{"formula": "SiH2Cl2 adsorbate on Si-terminated NbSi2(10-12) bearing 6.5 Br atoms nm⁻²", "case": "supercell area of 1.53 nm²", "xc": "RPBE//rev-vdW-DF2", "remark": "the same calculation in rev-vdW-DF2 missed its lab check on clean surfaces; the surface itself rearranges; an adsorbed state may be short-lived; it binds differently on the clean surface", "change in adsorption energy from the clean surface (positive if weaker) [eV]": 0.26}
{"formula": "Si(111) with every top Si atom bearing a single H", "case": "etch step (*Si)SiI3 + I(g) → *Si• + SiI4(g) (I• breaking the last Si-Si back bond; once the site has reacted with 2 HI), 1.15 nm² supercell", "xc": "HSE06-D3(BJ)//r2SCAN+rVV10", "remark": "not checked against measurements; other bonds change too; without the halogen atom's spin-orbit coupling", "reaction energy (from the separated reactants to the separated products) [eV]": -1.15}
{"formula": "wurtzite AlN", "sg": "P63mc", "case": "Ti on Al's site next to Y on Al's site, in its lowest form at each charge", "xc": "HSE06", "remark": "not checked against measurements", "change in formation energy at a hydrostatic volume change of -1.5% (charge 0) [meV]": 334, "change in formation energy at a hydrostatic volume change of +1.5% (charge 0) [meV]": -326, "change in formation energy at -2% biaxial strain in the (001) plane (charge 0) [meV]": 908, "change in formation energy at +2% biaxial strain in the (001) plane (charge 0) [meV]": -928, "change in formation energy at -1% strain under uniaxial stress along [100] in the most favourable orientation (charge 0) [meV]": 154, "change in formation energy at +1% strain under uniaxial stress along [100] in the most favourable orientation (charge 0) [meV]": -180}
{"formula": "H3O⁺-assisted hydrolysis of Sc(OH)2(H2O)–NHSc(OH)2(H2O) (a cluster mimicking ScN) at the Sc–N bond in water", "case": "explicit solvation by 3 extra waters, 1 molar etchant, hydrolytic mechanism", "xc": "PBE0-D3(BJ)/SMD//B3LYP-D4", "remark": "this method missed its lab check; the metal has fewer neighbors than in many solids, so may react far more easily than its film; the metal may hold too few waters; ωB97M-V's barriers on metals are below measured ones; forms with a further bridge, which can be much lower, were left out", "Gibbs energy barrier at 25 °C (largest rise from the reactants or any minimum reached first) [kJ/mol]": 49.0, "log10 of the Eyring rate per bond in s⁻¹ (25 °C, 1 mol/L of etchant)": 4.2}
{"formula": "zinc-blende aluminum arsenide", "sg": "F-43m, No. 216", "case": "complex formed by interstitial H and a C dopant on an As site (H_{i}–C_{As}), charge -2, C2v symmetry, local vibrational mode: the 3rd highest of 14, a bend or wag of H across its bonds to Al and Al", "xc": "PBEsol at r2SCAN's lattice", "harmonic wavenumber (64-site cell, one k-point) [cm-1]": 756}
{"formula": "hydroxylated monoclinic HfO2(-111), with 2.3 terminal OH, 2.3 bridging OH and 2.3 H2O per nm²", "case": "surface Hf atom (bonded to 6 O, and to Br of the adsorbate; 1.9 Å below the adsorbate-free surface's top heavy atom) beside reacted HBr (split into Br (on Hf) and H (on O)), coverage 0.76 per nm²", "xc": "PBEsol ΔSCF on r2SCAN+rVV10 geometries", "remark": "its lab check passed, but had no case like this; other products may be lower; less sure for a transition metal in a compound", "core-level Hf 4f7/2 binding-energy shift (relative to the substrate's own line) [eV]": 0.16}
{"formula": "clean GaAs (110)", "case": "reaction Ga(CH3)3(g) → Ga(CH3)2* + CH3* (dissociative adsorption; Ga(CH3)2 goes to the Bi atom and CH3 to the Ga atom) at two bonded surface atoms (bare Ga and bare Bi), 1.35 nm² supercell", "xc": "rev-vdW-DF2//r2SCAN+rVV10", "remark": "not checked against measurements", "adsorption energy before reaction (negative if bound) [eV]": -0.37, "reaction energy (from the separated reactants to the product) [eV]": -0.88}
{"formula": "H_i in the interfacial region of GeO2 on Ge(110)", "case": "7.7 Å into Ge from interface 1, 2 Ge bonds at q = +1, 1 Ge bonds at q = -1", "xc": "HSE06", "remark": "one site in one model; a metastable level; its depth differs with its charge; this method missed its lab check", "transition level above valence band of Ge (0/-1) [eV]": 0.03, "transition level below conduction band of Ge (0/-1) [eV]": 0.63, "transition level above valence band of amorphous GeO2 (0/-1) [eV]": 3.23, "transition level below conduction band of amorphous GeO2 (0/-1) [eV]": 1.95}
{"formula": "rutile titanium dioxide", "sg": "P4_2/mnm, No. 136", "case": "complex formed by a F dopant on an O site and an Al dopant on a Ti site (F_{O}–Al_{Ti}), charge 0, atom: Al with 5 O at 1.87 to 1.94 Å and 1 F at 1.91 Å, part of the defect", "xc": "r2SCAN ΔSCF", "remark": "such values missed their lab check, which had only other elements", "core-level Al 2p binding-energy shift (relative to Al on Ti's site at charge -1) [eV]": 0.23, "initial-state part of the Al 2p shift (relative to Al on Ti's site at charge -1) [eV]": 0.16, "final-state (screening) part of the Al 2p shift (relative to Al on Ti's site at charge -1) [eV]": 0.07}
{"formula": "reaction AlH2(EtCp)* → AlH(EtCp)* + H* on Al/Ru-terminated RuAl(110)", "xc": "harmonic transition-state theory on rev-vdW-DF2", "remark": "this method missed its lab check on barriers; an adsorbate's ring lies on the surface, and has nearly left its metal", "log10 of the forward rate constant in s⁻¹ (200 °C)": 12.4, "log10 of the forward rate constant in s⁻¹ (300 °C)": 12.6, "log10 of the forward rate constant in s⁻¹ (400 °C)": 12.7}
{"formula": "amorphous In-Zn-O with In:Zn = 1:1", "case": "Zn atom (neighbours O at 1.85, 1.86, 2.13 and 2.15 Å; nearest metal Zn at 2.77 Å; 2.11 Å from the defect) at an O vacancy (charge +2; the missing O was bonded to 1 In and 2 Zn; nearest metals Zn at 2.0 Å, Zn at 2.1 Å, In at 2.2 Å, Zn at 3.4 Å and Zn at 3.6 Å)", "xc": "LAK on r2SCAN geometries", "remark": "such values missed their lab check; a learned potential made the glass", "quadrupole coupling C_Q of ⁶⁷Zn [MHz]": -39.1, "field-gradient asymmetry η": 0.22}
{"formula": "bilayer of GaSe-type Ga2SSe (Se-Ga-Ga-S from the bottom) on GaS in AbbA CbbC stacking", "case": "stacking listed bottom to top, anions in uppercase, layers strained to a common in-plane lattice constant", "xc": "rev-vdW-DF2 with spin-orbit coupling", "remark": "not checked against measurements", "valence band maximum relative to the vacuum above (at 0.17 of the way from Γ to K) [eV]": -6.162, "share of the valence band maximum on layer 1 from the bottom [%]": 36, "share of the valence band maximum on layer 2 from the bottom [%]": 64, "conduction band minimum relative to the vacuum above (at Γ) [eV]": -4.459, "share of the conduction band minimum on layer 1 from the bottom [%]": 84, "share of the conduction band minimum on layer 2 from the bottom [%]": 16}
{"formula": "amorphous Ga-Zn-O with Ga:Zn = 1:5", "case": "O atom (bonded to 1 Ga and 2 Zn; to 1 Ga and 3 Zn without the defect; 2.64 Å from the defect) at an O vacancy holding one H (charge -1; as H on metal; the missing O was bonded to 4 Zn; nearest metals Zn at 1.6 Å, Zn at 1.8 Å, Zn at 2.1 Å, Zn at 2.3 Å and Zn at 3.1 Å)", "xc": "r²SCAN", "remark": "not checked against measurements; a learned potential made the glass; it may ionize in a larger cell; metals trap two of the electrons, and in HSE06 such forms are almost never as stable as charge +1; without the cell's charged background, about 0.2 eV higher per unit of positive charge; with the core hole its sign may differ", "initial-state O 1s binding-energy shift (relative to its element's mean in the defect-free film) [eV]": -0.53, "initial-state O 1s binding-energy shift (relative to the same atom without the defect) [eV]": -0.56}
{"formula": "Si–Sb bond rupture of Si(OH)3–SbH2, a Si:Sb cluster model, by water-solvated OH⁻", "case": "3 additional explicit H₂O, etchant at 1 mol L⁻¹, associative reaction path", "xc": "r2SCAN-D4/SMD//B3LYP-D4", "remark": "this method missed its lab check", "Gibbs energy of the reactant complex relative to the separated reactants (25 °C) [kJ/mol]": -19.6, "Gibbs energy of the first transition state relative to the separated reactants (Si-O forms, 25 °C) [kJ/mol]": 33.7, "Gibbs energy of the first intermediate relative to the separated reactants (adduct, 25 °C) [kJ/mol]": 2.9, "Gibbs energy of the second intermediate relative to the separated reactants (with the bond broken and a new group on the center, 25 °C) [kJ/mol]": -67.0, "Gibbs energy of the third transition state relative to the separated reactants (H transfer, 25 °C) [kJ/mol]": -44.2, "Gibbs energy of the product complex relative to the separated reactants (25 °C) [kJ/mol]": -87.8}
{"formula": "amorphous Ga-Zn-O with Ga:Zn = 1:2", "case": "O atom (bonded to 2 Ga and 1 Zn; 2.62 Å from the defect) at interstitial H (charge -1; as H on metal; nearest metals Zn at 1.7 Å, Ga at 1.7 Å, Ga at 2.7 Å, Zn at 2.8 Å and Zn at 3.1 Å)", "xc": "r²SCAN", "remark": "not checked against measurements; a learned potential made the glass; usually not the lowest form at this charge; without the cell's charged background, about 0.2 eV higher per unit of positive charge; with the core hole its sign may differ", "initial-state O 1s binding-energy shift (relative to its element's mean in the defect-free film) [eV]": -0.01, "initial-state O 1s binding-energy shift (relative to the same atom without the defect) [eV]": -0.11}
{"formula": "hydroxylated α-cristobalite SiO2(101) (single silanols, 4.9 OH/nm²)", "case": "band of the Hf-Cl stretch of Cl bonded to Hf (the higher in wavenumber of 2 such; one mode per cell) at the reacting site after the step Si-O-H* + HfCl4 → Si-O-HfCl3* + HCl (earlier: SiCl4 binds at O-H and loses Cl as HCl, then H2O replaces the grafted group's Cl with OH, releasing HCl (three times)), 1.6 nm² surface cell", "xc": "r2SCAN+rVV10", "remark": "such values missed their lab check in r2SCAN+rVV10; the product may have lower forms; less sure, as it couples to atoms that were held", "harmonic wavenumber [cm-1]": 376, "harmonic wavenumber with D in place of H [cm-1]": 376}